First-principles data

Q: What does optB88-vdW//rev-vdW-DF2 give for the reaction HI* → H* + I* on Ru(0001) precovered with 2.5 acac per nm² (1.59 nm² cell, acac: acetylacetonate) (remark: the same calculation in rev-vdW-DF2 missed its lab check on clean surfaces' barriers; the layer rearranges into a higher form than its reference, and a lower one may exist; a lower path, on which other bonds change too, may exist; the saddle is mainly another motion than the bond's breaking)?
A: The activation barrier for the back reaction starting from separately adsorbed products is 2.91 eV.

Task: estimate the DFT-r2SCAN result for the (Nᵢ + Ti_{Hf}) complex in baddeleyite-type hafnium oxide (charge +2, C1 symmetry, local vibrational mode: the highest of 2).
Answer: fraction of the mode's kinetic energy localized on the defect's N atom 0.62, fractional contribution to the kinetic energy of the mode from one oxygen atom located 1.36 Å from the defect nitrogen 0.24 and fractional contribution to the kinetic energy of the mode from one oxygen atom located 1.37 Å from the defect nitrogen 0.14

Task: estimate the DFT-r2SCAN result for a Ga atom (bonded to 4 O; 2.70 Å from the defect) at interstitial H (charge +1; as a hydroxyl; nearest metals Ga at 2.5 Å, In at 2.6 Å, Ga at 2.7 Å, Ga at 2.8 Å and In at 3.2 Å) in amorphous InGaO_x (In/Ga = 1/2) (remark: such values missed their lab check; a learned potential made the glass).
Answer: ⁷¹Ga quadrupolar coupling constant C_Q 12.5 MHz and quadrupole asymmetry parameter η 0.52

Q: What does r2SCAN + Landauer transport give for ruthenium substituting for Al at the Σ3 (112)[11̄0] symmetric tilt grain boundary in L1₂ Al₃Sc (solute coverage 1.22 atoms/nm²) (remark: this method missed its lab check on pure metals' clean boundaries; may not be converged)?
A: The RA_doped − RA_clean is 0.44 fΩ m², the resistance-area product is 2.21 fΩ m², the average electron reflection coefficient is 55.4 % and the area-normalised Landauer conductance, G/A is 0.2504 ×10¹⁵ S/m².

Q: What does r2SCAN+rVV10 give for Bi_{Zn} in zinc telluride?
A: The nearest-neighbor Bi-Zn distance (charge state -1) is 2.70 angstrom and the displacement of Bi from the lattice site in charge state -1 is 1.05 angstrom.

Task: estimate the harmonic transition-state theory on optB88-vdW//rev-vdW-DF2 result for the surface reaction Al(CH₃)₂Cl₂* → Al(CH₃)₂Cl* + Cl* over θ-CuAl₂(101) (Al/Cu termination) (remark: the same calculation in rev-vdW-DF2 missed its lab check on barriers).
Answer: log10(kf/s⁻¹) at 200 °C 9.5, log10(kf/s⁻¹) at 300 °C 9.9, log10(kf/s⁻¹) at 400 °C 10.3 and log10 of the reverse rate constant in s⁻¹ at 300 °C, per site at unit coverages 7.1

Task: estimate the rev-vdW-DF2//r2SCAN+rVV10 result for the removal of one surface atom as MgCl2(g) on hydroxylated MgO(111), with 13.1 bridging OH per nm², after adsorbing 6.6 HCl per nm² (0.92 nm² cell) (remark: not checked against measurements; a rebuilt layer, which a real surface needn't reach; an upper bound).
Answer: energy required for removal at the least strongly held site found, any ligands being taken from the surface 2.74 eV

Task: estimate the collision-limit rate theory on ωB97M-V//ωB97X-D3(BJ) result for the gas-phase protolysis TiH2CpCl + H2 → TiH3Cp + HCl (remark: this method missed its lab check on rates; no saddle was found, and the real rate may be far lower).
Answer: log10 of an upper limit on the rate constant (cm³ molecule⁻¹ s⁻¹) at 100 °C in the high-pressure limit -35.6, log10 of an upper limit on the rate constant (cm³ molecule⁻¹ s⁻¹) at 200 °C in the high-pressure limit -29.7, log10 of an upper limit on the rate constant (cm³ molecule⁻¹ s⁻¹) at 300 °C in the high-pressure limit -25.8 and log10 of an upper limit on the rate constant (cm³ molecule⁻¹ s⁻¹) at 400 °C in the high-pressure limit -23.1

Q: What does HSE06-D3(BJ)//r2SCAN+rVV10 give for the etch step (*Si)(*SiH)2SiH → the surface without it + SiH2(g) (SiH2 leaving, with its neighbour's H) on slab of Si(110) whose top-layer atoms are each capped with one H (1.25 nm² surface cell) (remark: r2SCAN+rVV10 missed its lab check on barriers; a spin crossing wasn't calculated; for the first to leave a perfect terrace; the products lie above the transition state; the saddle covers only part of the step)?
A: The overall Ea (max. rise from any state to a later one, incl. desorption) is 5.98 eV.

Task: estimate the HISS result for interstitial H in amorphous In-Ti oxide (In:Ti = 5:1) (155-atom sample no. 4) (remark: a learned potential made the glass; not checked against measurements).
Answer: Ec − E(+1/-1) between the ground-state sites of the two charge states (q = -1: hydride only) -0.23 eV and Ec − E(+1/-1), lowest-energy site for each charge state -0.23 eV

Task: estimate the DFT-r2SCAN result for an O atom (bonded to 1 In, 1 Ga and 1 Zn; 2.98 Å from the defect) at an O vacancy (charge +2; the missing O was bonded to 2 In and 1 Ga; nearest metals In at 2.2 Å, Ga at 2.8 Å, In at 3.0 Å, Zn at 3.2 Å and Ga at 3.3 Å) in amorphous oxide with a metal composition of In:Ga:Zn = 1:3:2 (remark: not checked against measurements; a learned potential made the glass; without the cell's charged background, about 0.2 eV higher per unit of positive charge; with the core hole its sign may differ).
Answer: initial-state ΔBE(O 1s) vs. the O mean in the defect-free film 0.09 eV and defect-induced initial-state shift in the O 1s binding energy of the same atom 0.14 eV

Task: estimate the ωB97M-V//ωB97X-D3(BJ) result for gaseous MnCp(PH3) (name: (cyclopentadienyl)(phosphine)manganese) (remark: not checked against measurements).
Answer: adiabatic IP 5.05 eV